the product complex of the gas-phase abstraction MoO2Br2 + SiCl3 → MoO2Br + SiBrCl3, doublet by PBE0-D3(BJ)//ωB97X-D3(BJ) (remark: not checked against measurements) -> enthalpy relative to the separated reactants at 298 K -65.4 kJ/mol